Simulation summary

Zn4S2SeTe (P3m1, no. 156) by SevenNet-0+D3(BJ) (machine-learned potential) => E_f -0.7 eV/atom
Ba3HfPb2O9 (P4/mmm) by LAK (remark: doubtful: it includes the strain energy of another functional's geometry) => E_f -2.5 eV/atom
HfZrGe2O8 (I-4) by DFT-LDA => E_f -3.0 eV/atom
Sn2SbVO6 (Pmm2, no. 25) by revPBE (remark: doubtful: it includes the strain energy of another functional's geometry) => E_f -1.3 eV/atom
HoMn6Zn2Sn4 (P6/mmm, no. 191) by DFT (PBE) => E_f 0.0 eV/atom
CaCuSi (P-62m, no. 189) by DFT (PBE) => E_f -0.3 eV/atom
Ti4AlCN4 (R3m, no. 160) by PET-OMat-S (machine-learned potential) => E_f -1.4 eV/atom
Co3PtGeSi3 (Pm) by DFT (PBEsol) => E_f -0.6 eV/atom
PrCr4C4 (P4_2/n, no. 86) by DFT (PBE) => E_f 0.0 eV/atom
Sc2GaN3 (P-3m1) by DFT (PBEsol) => E_f -1.4 eV/atom
ZrSi2C3 (P63mc) by SevenNet-0 (machine-learned potential) => E_f -0.1 eV/atom
Ti3AlC (Pm-3m) by DFT (PBEsol) => E_f -0.7 eV/atom
MgZnO2 (P3m1, no. 156) by DFT-LDA => E_f -2.2 eV/atom
TaWCo6 (Fm-3m, no. 225) by DFT (PBEsol) => E_f -0.2 eV/atom
Pb3Ge5 (Pm, no. 6) by MS2 => E_f 0.2 eV/atom
HfTi2VO8 (P2) by WC (remark: doubtful: it includes the strain energy of another functional's geometry) => E_f -3.1 eV/atom